{"formula": "tetragonal PdFePtNi9", "sg": "P4mm", "xc": "DFT (PBE)", "energy of formation [eV/atom]": -0.05}